r2SCAN predicts that an In atom (bonded to 5 O; to 4 O without the defect; 3.53 Å from the defect) at an O vacancy holding one H (charge +1; as H on metal; the missing O was bonded to 3 In and 1 Zn; nearest metals Zn at 1.9 Å, In at 2.2 Å, In at 2.4 Å, In at 2.6 Å and In at 3.5 Å) in a-In–Ga–Zn–O with cation ratio In:Ga:Zn = 2:1:1 (remark: not checked against measurements; a learned potential made the glass; without the cell's charged background, about 0.2 eV higher per unit of positive charge; with the core hole its sign may differ) has an initial-state In 1s binding-energy shift (relative to its element's mean in the defect-free film) of 0.05 eV and an initial-state In 1s binding-energy shift (relative to the same atom without the defect) of 0.13 eV.

DD-PBE0 predicts that interstitial O in amorphous In-Ga-Zn oxide (In:Ga:Zn = 4:1:1) (at a site where it rests at charge 0 as a peroxide ion, with O bonded to In at 2.22 Å, In at 2.30 Å, In at 2.30 Å, and O bonded to In at 2.16 Å, In at 2.17 Å) (remark: a learned potential made the glass; not checked against measurements, and a related check on crystals missed; a single hole may be bound too weakly; one site in one model; includes a lasting rearrangement of the glass) has a transition level below conduction band (0/-1) of 0.42 eV, a transition level below conduction band (-1/-2) of 1.39 eV, a transition level above valence band (0/-1) of 2.45 eV and a transition level above valence band (-1/-2) of 1.47 eV.

B2GP-PLYP-D3(BJ)//ωB97X-D3(BJ) gives the gas-phase dissociative ionization e⁻ + Ru(allyl)2(CO) → Ru(allyl)2 + CO⁺ + 2 e⁻ (remark: not checked against measurements; a ground state's spin is unsure) a thermochemical threshold energy at 0 K of 16.12 eV.

LDA predicts that the monoclinic P21/c phase of HfO2 with 12.5% of its cations replaced by Al, one adjacent cation plane after another along the c axis of the polar phase, and 3.12% of its O atoms removed for charge neutrality (variable-cell relaxation to zero stress, Hf28Al4O62 supercell) has a mean static permittivity (at fixed strain) of 17.0, a lowest principal static permittivity (at fixed strain) of 14.5, a middle principal static permittivity (at fixed strain) of 17.0 and a highest principal static permittivity (at fixed strain) of 19.5.